Compound, Symmetry, System, Functional, Frequency of the lowest Γ-point optical mode (negative values denote imaginary frequencies) [cm^-1]
CdZnTe₂, #156, (0001)-plane biaxial strain: +0.5%, bond-order (force field), 62.36
InGa₃Se₃S, #156, (0001)-plane biaxial strain: +1%, PET-OMat-S+D3(BJ) (machine-learned potential), 19.83
V₂MnCoAs₂, #160, (112̄0)-plane biaxial strain: -4.5%, PET-OMat-S (machine-learned potential), 124.4
CaCdAsI, #25, at the lattice parameters of CaMgAsI, GGA-PBE, 18.70
Pb₂TiSnO₆, #25, -, MACE-MPA-0 (machine-learned potential), -41.33
Mo₃RuCN₃, #156, -, SevenNet-l3i5 (machine-learned potential), -83.17
WTiSi₂, #187, -, GGA-PBE, 158.7
In₂SeS, #164, (0001)-plane biaxial strain: -3%, PET-OMAD-S+D3(BJ) (machine-learned potential), 16.85